First-principles data

formula  space group  system  functional  WF [eV]  experimental value
intermetallic TcFe4(015)  Fmmm  -  r²SCAN  4.0  -
Ti4Ge3Si(100)  P21/m  -  r²SCAN  4.0  -
HfMoP (hafnium molybdenum phosphide)  P-62m  (10-10) surface plane  r²SCAN  3.9  -
Y5Ge3 (yttrium germanide)  P63/mcm  (10-12) surface plane  r²SCAN+rVV10  3.5  -
K2Si (potassium silicide)  R-3m  (02-21) surface plane  r²SCAN+rVV10  1.9  -
Th2Al3Si4 (thorium aluminum silicide)  Cmce  (101) surface plane  r²SCAN  3.8  -
PtPb2  I4/mcm  (211) surface  GGA-PBEsol  4.0  -
intermetallic TaNb(010)  Cmmm  -  r²SCAN  4.7  -
TiGeSi(13-1)  C2/c  -  LDA  4.4  -
α-Sn(111)  -  -  r²SCAN+rVV10  4.6  Sn (β, tetragonal, I41/amd): work function 4.38 eV (photoelectric)
L10 NiPt  P4/mmm  (101) surface  r²SCAN  5.0  -
Zr3PtC  Pnma  (121) surface  r²SCAN+rVV10  2.7  -